With AM05, we obtain for Ti6Ru2CoNiCu2 (I4mm) (remark: doubtful: it includes the strain energy of another functional's geometry) a ΔE_mix vs. P4mm Ti3RuCoCu and P4mm Ti3RuNiCu of -0.969 meV atom⁻¹.